Simulation summary

According to r2SCAN, a Zn atom (bonded to 4 O; 3.17 Å from the defect) at an O vacancy holding one H (charge +1; as H on metal; the missing O was bonded to 3 In; nearest metals In at 1.9 Å, In at 2.1 Å, In at 2.1 Å, Zn at 3.2 Å and Zn at 3.4 Å) in low-density amorphous InGaZnO4 (4.75 g/cm³) (remark: not checked against measurements; a learned potential made the glass; without the cell's charged background, about 0.2 eV higher per unit of positive charge; with the core hole its sign may differ) has an initial-state chemical shift of the Zn 1s binding energy from its mean in the defect-free film of 0.22 eV and an initial-state Zn 1s core-level binding energy shift relative to the same atom in the defect-free structure of 0.07 eV.